First-principles data

compound & symmetry & theory & result \\
\hline
AgGaSi2P4 & I-4 & r2SCAN & density 3.81 g/cc; ΔE vs. competing phases -6 meV atom⁻¹; atomization energy per atom 3.83 eV per atom \\
AuBiCa₂ & Fm3̄m, cubic & r²SCAN+rVV10 & density 7.57 g/cc; ΔE vs. competing phases 41 meV atom⁻¹; atomization energy per atom 3.62 eV per atom; DOS at E_F 0.00 per eV per atom \\